At the PBEsol level, Ti2PbSrO6 in Pmm2 shows a cell volume per atom of 12.1 Å³ per atom.